* MgRuPdIn (F-43m): DFT-PBEsol formation energy from the elements -0.30 eV/atom
* HfZrGe2O8 (Cm), at 15 GPa: DFT-HSE06 volume 11.4 Å³/atom
* Al4NPAs2 (P-42m), +1% biaxial strain in the (001) plane: DFT-r2SCAN lowest zone-center optical phonon frequency (negative if imaginary) 120.3 cm⁻¹
* SnZrO$_{4}$ (C2/c, monoclinic): DFT-PBEsol ε$_{s}$ 23.3